Computed values

| compound | symmetry | case | method | dNN(W–N) at q = -2 [Å] | dNN(W–N) at q = -3 [Å] |
|---|---|---|---|---|---|
| ordered Sc₀.₁₂₅Al₀.₈₇₅N | Cm, monoclinic | W interstitial, chemically ordered alloy | DD-RSH-CAM | 2.10 | 2.14 |